DFT results

At the rigid-ion Morse (force field) level, Mg3Al2O6 (space group R3m) shows an elastic constant C44 of 34.81 GPa, a Poisson's ratio (Hill average) of 0.415, a longitudinal speed of sound in a polycrystal of 8.153 km/s, a transverse speed of sound in a polycrystal of 3.111 km/s and an elastic Debye temperature of 480.2 K.
According to SevenNet-0 (machine-learned potential), cubic ordered GaP0.5As0.5 (space group F-43m) has a formation energy of -0.4 eV/atom.